tetragonal Ag2InBS4 (I-4, no. 82) | r²SCAN (remark: without LO-TO splitting) | highest zone-center phonon 595 cm-1